Simulation summary

crystal, symmetry, system, method, remark, result
Cd2SeTe, Pmn21, +6.75% shear strain between [001] and [100], PET-OMat-S (machine-learned potential), -, E_strain 5.361 meV atom⁻¹; shear component of the stress tensor 0.776 GPa
copper zinc tin selenide, "I-42m, #121", -1.6% [100] uniaxial strain, DFT-r2SCAN, -, E_strain 0.835 meV atom⁻¹; longitudinal stress in uniaxial tension (+) or compression (−) -0.690 GPa
indium aluminum phosphide InAl2P3, "P3m1, #156", -3.6% equibiaxial strain in (0001), GFN1-xTB (tight binding), -, E_strain 27.38 meV atom⁻¹; ⟨σ_∥⟩ (tension positive) -5.530 GPa
β-gallia, "C2/m, #12", +2% [010] uniaxial strain, GFN1-xTB (tight binding), -, E_strain 2.045 meV atom⁻¹; longitudinal stress in uniaxial tension (+) or compression (−) 2.874 GPa
AuCuSn2 intermetallic, "Imm2, #44", "-1.5% [010] uniaxial strain, lateral dimensions fixed", MACE-MPA-0 (machine-learned potential), -, E_strain 2.005 meV atom⁻¹; longitudinal stress in uniaxial tension (+) or compression (−) -2.038 GPa
Pb6O, P-31c, -1% biaxial strain in the (0001) plane, MACE-MPA-0 (machine-learned potential), -, E_strain 0.832 meV atom⁻¹; ⟨σ_∥⟩ (tension positive) -0.488 GPa
CuZr, Pm-3m, +1% biaxial strain in the (111) plane, EAM (force field), -, E_strain 2.494 meV atom⁻¹; ⟨σ_∥⟩ (tension positive) 2.335 GPa
3C-carborundum, "F-43m, #216", +3% [110] uniaxial strain, MEAM (force field), -, E_strain 9.430 meV atom⁻¹; longitudinal stress in uniaxial tension (+) or compression (−) 9.727 GPa
RuFe2Pt intermetallic, "P4/mmm, #123", +1% biaxial (001) strain at constant perpendicular cell length, PET-OMat-S (machine-learned potential), -, E_strain 2.809 meV atom⁻¹; ⟨σ_∥⟩ (tension positive) 3.318 GPa
lutetium gallium aluminum sulfide LuGa2AlS6, "R3, #146", +3% equibiaxial strain in (0001), DFT-PBEsol, doubtful, E_strain 17.14 meV atom⁻¹
WSeTe, "P3m1, #156", -3.6% equibiaxial strain in (0001), PBE+rVV10L, -, E_strain 38.40 meV atom⁻¹; ⟨σ_∥⟩ (tension positive) -7.821 GPa
lanthanum aluminum oxide, "Imma, #74", -1% [001] uniaxial strain, MACE-MPA-0+D3(BJ) (machine-learned potential), -, E_strain 1.094 meV atom⁻¹; longitudinal stress in uniaxial tension (+) or compression (−) -3.213 GPa
TiTa2IrCo8, Cm, -2% biaxial strain in the (001) plane, PET-OMat-S (machine-learned potential), -, E_strain 16.22 meV atom⁻¹; ⟨σ_∥⟩ (tension positive) -11.29 GPa
InSbSeTe2, "R3m, #160", -4.5% equibiaxial strain in (0001), PET-MAD-S 1.6+D3(BJ) (machine-learned potential), -, E_strain 31.73 meV atom⁻¹; ⟨σ_∥⟩ (tension positive) -3.936 GPa
AsTe, "Fm-3m, #225", +1% biaxial (001) strain at constant perpendicular cell length, SevenNet-l3i5 (machine-learned potential), -, E_strain 2.718 meV atom⁻¹; ⟨σ_∥⟩ (tension positive) 1.636 GPa
silver indium gallium sulfide Ag2InGaS4, "I-4, #82", "-2.4% [001] uniaxial strain, lateral dimensions fixed", PBE+D3(BJ), -, E_strain 2.995 meV atom⁻¹; longitudinal stress in uniaxial tension (+) or compression (−) -1.796 GPa